Q: What does r2SCAN+rVV10 give for the 8-formula-unit BaTiO<sub>3</sub> perovskite supercell with 2 Pb substituted for Ba (one special quasirandom structure, stress-free, monoclinic Cm) (remark: not checked against measurements)?
A: The calculated band gap is 2.52 eV.

Q: What does PBE0-D3(BJ)/SMD//B3LYP-D4 with no outer waters give for the aqueous conversion of [Cd(C2O4)(OH)(H2O)2]⁻ (distorted trigonal bipyramidal, singlet, ligand bound by 2 carboxyl O) to [Cd(C2O4)(OH)(H2O)3]⁻ (trigonal bipyramidal, singlet, ligand bound by 1 carboxyl O) (balanced by liquid water; ligand, in any protonation state: oxalate) (remark: not checked against measurements)?
A: The standard Gibbs energy change at 25 °C is 26.0 kJ/mol.

Task: estimate the harmonic transition-state theory on optB88-vdW//rev-vdW-DF2 result for the surface reaction C2(ad) → 2 C(ad) on the NiAl(100) slab terminated by Al atoms (remark: the same calculation in rev-vdW-DF2 missed its lab check on barriers; the saddle has no imaginary mode on a rigid slab).
Answer: log10 of the forward rate constant in s⁻¹ (200 °C) -8.9, log10 of the forward rate constant in s⁻¹ (300 °C) -5.0, log10 of the forward rate constant in s⁻¹ (400 °C) -2.3 and log10 of the backward rate constant in s⁻¹ (300 °C, per site at unit coverages) -14.8

Task: estimate the HSE06 ΔSCF on r2SCAN geometries result for a defect pair of Cu at an interstitial site and Hf-site Mg (Cu<sub>i</sub>–Mg<sub>Hf</sub>) in baddeleyite-type HfO<sub>2</sub> (charge +1, atom: Mg with 7 O at 2.02 to 2.58 Å and 1 Cu at 2.51 Å, part of the defect) (remark: such values missed their lab check, which had only other elements; the frozen core may make Mg's shifts 10 to 20% too large).
Answer: core-level Mg 2p binding-energy shift (relative to Mg on Hf's site at charge -2) 0.67 eV